First-principles data

formula & case & theory & remark & net p-electron spin within the atom's projector augmented-wave sphere [electrons] \\
\hline
monoclinic hafnium oxide & yttrium-for-hafnium substitution adjacent to a silicon-for-hafnium substitution, charge 0, spin 1/2, about C1 symmetry, nucleus: O with 3 Hf at 2.05 to 2.13 Å, 2.72 Å from the atom with the most spin & hybrid DFT (HSE06) & a lower, rearranged state exists & 0.013 \\